crystal & symmetry & theory & magnetic moment [μB per atom] \\
\hline
tetragonal MnYSb2 & P4/nmm, No. 129 & LDA & 0.00 \\
tetragonal Al2CoFe & P4/mmm, No. 123 & PBEsol & 0.12 \\